With DFT-HSE06, we obtain for Al on Ti's site next to a vacancy of O in tetragonal SrTiO3 in I4/mcm (charge +2, spin 1/2, on the O site with 4 Sr and 2 Ti at a mean 2.49 Å, about C1 symmetry, nucleus: Sr with 11 O at 2.63 to 2.88 Å, 2.78 Å from the atom with the most spin, mean of 2 alike) (remark: some of the distortion may be the host's own) a quadrupole coupling eQVzz/h of ⁸⁷Sr of 17.3 MHz, a field-gradient asymmetry η of 0.84, a net spin on the atom (in its Voronoi cell) of 0.000 electrons and a net s spin on the atom (in its PAW sphere) of -0.001 electrons. With DFT-HSE06, we obtain for a complex of strontium replacing hafnium and nitrogen replacing oxygen in ordered Hf0.5Zr0.5O2 in Pc, no. 7 (polar orthorhombic phase, Hf and Zr in alternate (001) planes, charge +2, spin 1/2, on the O site with 2 Hf and 1 Zr at a mean 2.11 Å, about C1 symmetry, nucleus: Sr with 7 O at 2.26 to 2.79 Å and 1 N at 2.53 Å, part of the defect, 2.53 Å from the atom with the most spin) a quadrupole coupling eQVzz/h of ⁸⁷Sr of 79.7 MHz, a field-gradient asymmetry η of 0.43, a net spin on the atom (in its Voronoi cell) of 0.003 electrons, a net s spin on the atom (in its PAW sphere) of -0.001 electrons, a net d spin on the atom (in its PAW sphere) of 0.002 electrons and a net f spin on the atom (in its PAW sphere) of 0.001 electrons. Calculations on strontium replacing hafnium in monoclinic hafnia in P21/c, no. 14 (charge -1, spin 1/2, about C1 symmetry, nucleus: Sr with 7 O at 2.28 to 2.48 Å, part of the defect, 2.38 Å from the atom with the most spin) with PBEsol on HSE06 geometries (remark: this charge is never the stable one) yield a quadrupole coupling eQVzz/h of ⁸⁷Sr of 74.6 MHz and a net spin on the atom (in its Voronoi cell) of 0.018 electrons.